Sr4Sn2Se9 (Pbam) | r2SCAN+rVV10 | avg. Bader vol. (Sr): 19.1 Å³ | avg. Bader vol. (Sn): 19.1 Å³ | avg. Bader vol. (Se): 33.5 Å³
PaTcH5 (Immm) | r²SCAN | Fermi-level DOS including spin-orbit effects: 0.24 per eV per atom